hexagonal intermetallic HfZrCu2Ga2 in No. 187 (P-6m2 order with 75% unlike pairs) was studied in rev-vdW-DF2 (remark: doubtful: it includes the strain energy of another functional's geometry), where its energy relative to the P-6m2 order with 50% unlike pairs equals -11.86 meV/atom.